First-principles data

## (010) ordered In₀.₇₅Ga₀.₂₅N surface (space group Cm), slab thickness = 5.2 Å
PBEsol+D3(BJ) results
remark: doubtful: it includes the strain energy of another functional's geometry
surface energy: 1.8 J/m2

## Sc2O3 (space group R-3), (11-20) surface, 10.7 Å film
PBEsol results
surface energy: 1.4 J/m2

## WRuO4 (space group Cmmm), (100) surface, 13.6 Å film
PET-OMAD-S (machine-learned potential) results
surface energy: 1.4 J/m2

## (100) Mg₂SnSiN₄ surface (space group I-4), slab thickness = 7.1 Å
PBEsol results
remark: doubtful: the cells may differ in a second way, such as a distortion that only some of them made, so their differences needn't come from the stated change
surface energy: 3.0 J/m2

## (11-20) HgZnSeTe surface (space group P3m1), slab thickness = 6.5 Å
PBEsol results
surface energy: 0.2 J/m2

## (100) MgMnGe surface (space group P4/nmm), slab thickness = 7.8 Å
vdW-DF-C09 results
remark: doubtful: it includes the strain energy of another functional's geometry
surface energy: 1.7 J/m2

## (100) TiIrO₄ surface (space group Cmmm), slab thickness = 6.4 Å
SevenNet-0 (machine-learned potential) results
surface energy: 0.6 J/m2

## Hf3C2N (space group I4/mmm), (001) surface, 6.9 Å film
r²SCAN results
remark: doubtful: it includes the strain energy of another functional's geometry
surface energy: 2.0 J/m2